DFT results

- CmVO₄ in I4₁/amd: r²SCAN largest atomic moment 6.44 μB, magnetisation 0.00 T, lead of parallel spins over the best other order -12 meV per magnetic atom
- Ti₂Br₃F₃ in Amm2: HSE calculated band gap 2.39 eV
- Fe2NiSi in F-43m, double counting: fixed, kelvin: 600: PBEsol+DMFT at 600 K with a fixed double counting magnetic ions' share of the states at the poorer edge of the gap by DMFT, taken as 0 if there is no gap or a wide band sets it 0.0 %
- YScN₂ in R3̄m: GGA-PBE volume 13.1 Å³/atom
- Cr2SeSI2 in Imm2: r²SCAN+rVV10 volume 26.2 Å³/atom
- CaAlF5 in Pnma, gap: HSE06, wavelength: 589, thickness: 500: r²SCAN with independent particles and HSE06's gap, at long wavelengths long-wave refractive index by independent particles 1.38, long-wave birefringence by independent particles 0.004
- Cs₂AlClF₄ in I4/mcm: r²SCAN density 2.84 g/cm³, energy above competing phases 132 meV/atom, cohesive energy 4.39 eV/atom
- Bi₂AlTe₂BrCl₄ in C2/c: r²SCAN+D4 density 5.06 g/cm³, energy above competing phases 1 meV/atom
- Sr₂CoCrO₅ in Ima2: r²SCAN+U volume 13.2 Å³/atom
- HfTiIr₂Sn₂(101̄1) in P6̄: r²SCAN surface energy 1.53 J/m2
- NO2 in Cmc21: r²SCAN+D4 net moment 0.00 μB/atom
- Hf₄Ta₅C₅N₄ in I4/mmm: r²SCAN volume 11.4 Å³/atom
- Th(SeO₃)₂ in C2/c: r²SCAN+rVV10 lowest optical vibration at Γ 60 cm⁻¹, highest vibration at Γ, with the longitudinal shift 905 cm⁻¹
- K₂CuVS₄ in Fddd: GGA-PBE energy of formation -1.04 eV/atom
- La₅Os₂Bi in I4/mcm, without spin polarization: GGA-PBE energy of formation -0.39 eV/atom
- Cs₅I₄Br in P4/mmm: r²SCAN+rVV10 net moment 0.00 μB/atom
- Ba2AuInO4 in P4/mmm: r²SCAN energy of formation -2.10 eV/atom
- NaMnAlAs2 in P-4m2: r²SCAN calculated least direct gap 1.78 eV
- SrMnTeO₆ in P312: r²SCAN+U calculated band gap 3.01 eV
- Mn₂ScMoO₆ in R3: r²SCAN+U volume 11.4 Å³/atom
- SrAl₂Se₄ in I4̄: GGA-PBE volume 28.4 Å³/atom
- GeAs in C2/m: r²SCAN+D4 density 4.94 g/cm³, states at Fermi level 0.046 per eV per atom; vs experimental value: density = 5.37 g/cm³ (SiAs type, directly measured density)
- LiCrVCl6 in P-31c: GGA-PBE net moment 0.67 μB/atom
- NiTcO₃ in R3̄: r²SCAN+rVV10 (remark: the magnetic order is undecided) lead of parallel spins over the best other order -228 meV per magnetic atom